First-principles data

[r²SCAN+rVV10] orthorhombic BaYAgSeS₂ [Cmcm]: field gradient Vzz (Ag) = 4.00 ×10²¹ V/m², field gradient's asymmetry (Ag) = 0.86, field gradient Vzz (Ba) = 1.61 ×10²¹ V/m², field gradient's asymmetry (Ba) = 0.09, quadrupole coupling size (Ba) = 9.19 MHz, highest NQR line (Ba) = 4.60 MHz
[r2SCAN meta-GGA] tetragonal Mg₂Rh₃In [P4/mmm]: bulk modulus = 141 GPa